Within HSE06@PBE, SrGe<sub>6</sub>N<sub>8</sub> (space group Imm2, #44) is found to have a theoretical band gap of 4.22 eV.

VTi3Si8 (space group Amm2) was studied in DFT (r2SCAN), where its volume equals 13.8 Å³/atom.